Formula; Space group; Theory; B0 [GPa]
double perovskite Sr2CaTeO6; -; r2SCAN; 121
Sc4CN; P2/m; r2SCAN; 94
Sr2Pd3AsP2; Immm; r2SCAN; 94
Ag3Mg4F12; Im-3; r2SCAN; 92
InAlMoO6; P42nm; r2SCAN; 211
MnCr2GeSe6; R3; r2SCAN; 75
Pd6PtAu; P4/mmm; r2SCAN; 189
Sr2Ir3ZnSi4; P-4m2; r2SCAN; 130